Calculated properties

When a C atom (in a molecule with no bond to the surface; bonded to 3 H and N; one of 4 alike) of intact adsorbed Hf(NEtMe)4 on α-cristobalite SiO2(101) surface with 4.9 single silanol groups per nm² (at a coverage of 0.61/nm²) is calculated with HSE06 ΔSCF on r2SCAN+rVV10 geometries (remark: not checked against measurements; at best metastable, as a reacted form is lower), the core-level C 1s binding-energy shift (relative to C bonded to 3 H and N in gaseous Hf(NEtMe)4) is 0.05 eV.